r²SCAN+rVV10 gives Fm-3m Al(100) on Immm LiC(011), fit 4 (remark: this method failed a lab check: work of separation) a work of separation of 0.461 J/m².
r²SCAN+rVV10 predicts that cubic titanium nitride (100) with a trigonal Co2AlSi2(01-11) overlayer, fit 2 has a work of separation of 1.54 J/m², a shortest distance across of 1.90 Å and a contact potential of 1.89 eV.